Calculated properties

| Formula | Symmetry | Theory | Result |
|---|---|---|---|
| RuRhIn2 | Fm-3m | r²SCAN | states at the Fermi level 0.31 per eV per atom |
| As$_{2}$CuSn | I-42d | r²SCAN | interband ε2 (0.5 eV) 13; interband ε2 (0.75 eV) 9.7; interband ε2 (1 eV) 23; interband ε2 (1.25 eV) 12; interband ε2 (1.5 eV) 6.7; interband ε2 (2 eV) 6.6 |
| Ce$_{2}$F$_{4}$Se$_{2}$Sr | I4/mmm | r²SCAN | electrons per atom (filled shells, Ce 5d) 1.3; band centre from the valence band top (filled shells, Ce 5d) -3.74 eV; electrons per atom (filled shells, Ce 4f) 1.2; band centre from the valence band top (filled shells, Ce 4f) -0.33 eV; electrons per atom (filled shells, Se 4p) 4.6; band centre from the valence band top (filled shells, Se 4p) -2.52 eV |
| Co$_{2}$Np | R3m | r²SCAN | interband ε2 (0.5 eV) 95; interband ε2 (0.75 eV) 71; interband ε2 (1 eV) 56; interband ε2 (1.25 eV) 48; interband ε2 (1.5 eV) 38; interband ε2 (2 eV) 31 |
| BaCa2MgSi2O8 | P-3m1 | HSE | calculated least direct gap 6.59 eV; calculated band gap with spin-orbit coupling 6.60 eV |
| C2H6N2O | P21/c | HSE | calculated band gap 6.65 eV |
| BaPt$_{4}$Zn$_{6}$ | P-6m2 | r²SCAN | nearest neighbours (Pt–Zn) 2.56 Å; nearest neighbours (Ba–Zn) 3.32 Å |
| FeIrNbNi | Pmmm | r²SCAN | log moment slope with log volume 1.65; hydrostatic bulk modulus 229 GPa |